| Formula | Space group | System | Method | Remark | Net spin on the atom (in its Voronoi cell) [electrons] | Net p spin on the atom (in its PAW sphere) [electrons] |
|---|---|---|---|---|---|---|
| diamond cubic Si | Fd-3m | Zn on Si's site next to Zn on Si's site, charge -1, spin 1/2, about C2h symmetry, nucleus: Si with 4 Si at 2.34 to 2.36 Å, 3.8 Å from the atom with the most spin, mean of 4 alike | HSE06 | probably depends on the cell's size | 0.011 | 0.005 |